rhombohedral ordered Cd$_{0.5}$Zn$_{0.5}$S (space group No. 160)
functional: r²SCAN
calculated bandgap: 1.8 eV

tetragonal As2 Cu1 Ge1 (space group No. 122)
functional: r²SCAN
electronic density of states near the Fermi level (within about 0.4 eV): 0.430 states/eV per atom

tetragonal Au1 Cu1 In4 Sc6 (space group No. 139), +1.5% biaxial strain in the (001) plane
functional: PBEsol
calculated bandgap: 0.0 eV

rhombohedral Ba1 Hf1 La2 O6 (space group No. 146)
functional: OFR2
cell volume per atom: 16 Å3/atom

tetragonal Al1 Mo2 Sb3 (space group No. 115)
functional: PBEsol
net spin moment: 0.1 Bohr magnetons per atom

trigonal S4 Te2 Zr3 (space group No. 164), +0.5% biaxial strain in the (0001) plane
functional: r²SCAN+rVV10
calculated bandgap: 0.0 eV

rhombohedral F6 Pd1 Ru1 (space group No. 148), +1% biaxial strain in the (0001) plane, other dimensions held
functional: PBEsol
avg. in-plane stress (+ = tension): 0.631 GPa

tetragonal Cu1 Pd5 Ti2 (space group No. 139), -3.6% biaxial strain in the (001) plane
functional: LDA
calculated bandgap: 0.0 eV

monoclinic Hf1 Mn1 Ti4 (space group No. 12), -3.6% biaxial strain in the (001) plane
functional: LDA
electronic density of states near the Fermi level (within about 0.2 eV): 0.946 states/eV per atom

trigonal Cd1 F6 In1 W1 (space group No. 149)
functional: LAK
remark: doubtful: a missing or small moment may come from starting with too little spin, or none
electronic density of states near the Fermi level (within about 0.2 eV): 1.183 states/eV per atom

monoclinic ordered Ta$_{5}$Mo$_{0.5}$W$_{0.5}$ (space group No. 12), +0.75% biaxial strain in the (001) plane
functional: PET-MAD-S 1.6 (machine-learned potential)
lowest optical phonon frequency at Γ (imaginary shown as negative): 71.86 cm^-1

cubic Co4 Ge4 Nb1 Ta3 (space group No. 215), +1% uniaxial strain along [110], other dimensions held
functional: HSE06
lowest optical phonon frequency at Γ (imaginary shown as negative): 118.2 cm^-1